Calculated properties

CdF4H2 (Fddd, No. 70)
functional: MVS
theoretical electronic band gap: 6.04 eV

(100) Mo2Pt5Rh2 surface (C2/m, No. 12), 8.2-Å-thick slab
functional: HSE12s
theoretical electronic band gap: 0.00 eV

(11-20) AuBaPd2 surface (R-3m, No. 166), 4.6-Å-thick slab
functional: SCAN+rVV10
theoretical electronic band gap: 0.00 eV

ClScTe (Pmmn, No. 59)
functional: LDA
theoretical electronic band gap: 0.36 eV

Cu2AlBSe4 (I-4), (100) surface, 10.8 Å film
functional: HISS+SOC
theoretical electronic band gap: 1.38 eV

Mg2Pb3SSe3Te (Imm2, No. 44)
functional: TASK
theoretical electronic band gap: 1.64 eV

ordered RbBe4As0.5P2.5 (P2/m, No. 10)
functional: HSE06
theoretical electronic band gap: 1.19 eV

Sr2Bi2O2Te3 (C2/m), (010) surface, 8.5 Å film
functional: HSE06
theoretical electronic band gap: 1.56 eV

BaInSr, (110) thin film, ~14 Å thick, outermost Ba replaced by La
functional: WC
theoretical electronic band gap: 0.00 eV

TiMo2S3Se3 (Cm), sheet, 1 layer
functional: HSE06+D3
theoretical electronic band gap: 0.85 eV

AlO3Si, (10-10) thin film, about 8 Å thick, orientation given in the ordered crystal's axes, with tellurium in place of the outermost oxygen
functional: rVV10
theoretical electronic band gap: 0.57 eV

InSiO3 (P-31m), (11-20) surface, 4.8 Å film
functional: LDA
theoretical electronic band gap: 2.23 eV

C3NH5Br (P-1)
functional: LDA
remark: doubtful: it relaxed to a cell whose proportions differ from the given one's by over 8%
theoretical electronic band gap: 3.40 eV

CaYSeS (R3m), (11-20) surface, 4.0 Å film
functional: HISS
theoretical electronic band gap: 0.00 eV

Fe3Ga, (10-10) thin film, ~13 Å thick, outermost Fe replaced by Ni
functional: HSEsol
theoretical electronic band gap: 0.00 eV

(101) Ni5Sc4Zr surface (P4/mmm, No. 123), 12.2-Å-thick slab
functional: HSE06
theoretical electronic band gap: 0.00 eV